1. LaTa2Ge2 (space group I4/mmm), +1.5% biaxial strain in the (100) plane: DFT (r2SCAN) c lattice constant 12.40 Å, ρ 10.25 g/cm^3, average distance from each atom to its closest neighbor 2.792 Å, distance from lanthanum to the closest atom in its first coordination shell 3.203 Å, maximum distance from La to its first-shell neighbors 3.203 Å, relative change in the (100) interplanar spacing -1.808 %
2. rhombohedral ordered Mg0.8Zn0.2Te (space group R-3m): DFT (r2SCAN) cell volume per atom 25.7 A^3/atom